Computed values

Crystal; Space group; Case; Theory; Remark; Result
cubic HfIrRhSc; F-43m; -; BLYP+SOC; -; "density of states within about 0.2 eV of the Fermi level 0.678 states/eV per atom; mean Fermi velocity 4.689 10⁵ m/s"
hexagonal AuLaSn; P6_3mc; under biaxial strain of -1% in the (0001) plane; DFT-r2SCAN; doubtful: the average over energy may be far from the value at the Fermi level itself, and can even change the other way; density of states within about 0.2 eV of the Fermi level 0.332 states/eV per atom
trigonal PdPtTe4; P-3m1; -; DFT-r2SCAN; doubtful: the average over energy may be far from the value at the Fermi level itself, and can even change the other way; density of states within about 0.2 eV of the Fermi level 0.427 states/eV per atom
trigonal As2B3InN2; P3m1; -; DFT-r2SCAN; -; density of states within about 0.2 eV of the Fermi level 0.057 states/eV per atom
gamma-MoC; P-6m2; +2% biaxial strain in the (10-10) plane; AM05; -; "density of states within about 0.2 eV of the Fermi level 0.225 states/eV per atom; mean Fermi velocity 5.281 10⁵ m/s"
orthorhombic CoCu5; Cmmm; -; DFT-r2SCAN; -; "density of states within about 0.2 eV of the Fermi level 0.346 states/eV per atom; spin polarisation near the Fermi level -19.82 %; largest spin moment on one atom 1.839 μB"
La3CuGe3; Imm2; -1% biaxial strain in the (001) plane; DFT-PBEsol; -; "density of states within about 0.2 eV of the Fermi level 0.795 states/eV per atom; energy relative to the unstrained cell 2.015 meV/atom; mean in-plane stress, positive in tension -1.402 GPa"
orthorhombic HfN4Nb3; Pmmm; -; DFT (LDA); -; density of states within about 0.2 eV of the Fermi level 0.435 states/eV per atom
InB3As2Sb2; P-4m2; -; DFT-PBEsol; -; "density of states within about 0.2 eV of the Fermi level 0.054 states/eV per atom; shear modulus (Hill average) 59.60 GPa; Young's modulus (Hill average) 147.2 GPa; elastic constant C11 178.3 GPa; elastic constant C12 33.10 GPa; elastic constant C13 60.58 GPa"
MoP; P-6m2; +0.75% shear strain between [11-20] and [1-100]; DFT-r2SCAN; -; "density of states within about 0.2 eV of the Fermi level 0.376 states/eV per atom; mean Fermi velocity 6.346 10⁵ m/s; Drude plasma energy (mean over directions) 5.482 eV; resistivity times mean free path, ρλ (mean over directions) 11.50 10⁻¹⁶ Ω m²; energy relative to the unstrained cell 0.304 meV/atom; shear stress 0.894 GPa"
hexagonal AgGaMn; P6_3/mmc; at the lattice parameters of MnCuGa; DFT-PBEsol; -; "density of states within about 0.2 eV of the Fermi level 0.555 states/eV per atom; spin polarisation near the Fermi level -29.95 %; largest spin moment on one atom 2.775 μB"
trigonal Hf2N3Y; P-3m1; uniaxially strained by +1% along [0001]; DFT-HSE06; -; "density of states within about 0.2 eV of the Fermi level 0.211 states/eV per atom; energy relative to the unstrained cell 1.564 meV/atom; uniaxial stress, positive in tension 4.110 GPa"